DFT results

Ba2PbGeO6 (P21); PBEsol; elastic-constant Debye temperature T_D 260.4 K
orthorhombic SnPd4Y2Si3 (Amm2); PBEsol; elastic-constant Debye temperature T_D 298.9 K
Ca3CdO4 (Pmmm); PBEsol; elastic-constant Debye temperature T_D 543.3 K
tetragonal Pd2VLi (P4/mmm); PBEsol; elastic-constant Debye temperature T_D 361.5 K
trigonal YLiTe2 (P-3m1); SG4; elastic-constant Debye temperature T_D 239.9 K
tetragonal GaMnTi (I4mm); HSE06; elastic-constant Debye temperature T_D 527.4 K
tetragonal Li4OI2 (I4/mmm); LDA; elastic-constant Debye temperature T_D 280.3 K
trigonal PbBaBO3Br (P3); SevenNet-0 (machine-learned potential); elastic-constant Debye temperature T_D 160.1 K
tetragonal ordered Ti0.5Hf0.5Ir (P4/mmm); PBEsol; elastic-constant Debye temperature T_D 307.0 K
tetragonal IrTa (I4_1/amd); HSE06; elastic-constant Debye temperature T_D 305.9 K
monoclinic PbSbO2I (P2_1/m); PBEsol; elastic-constant Debye temperature T_D 139.0 K
ZrVRu2 (P4/mmm); PBEsol; elastic-constant Debye temperature T_D 333.7 K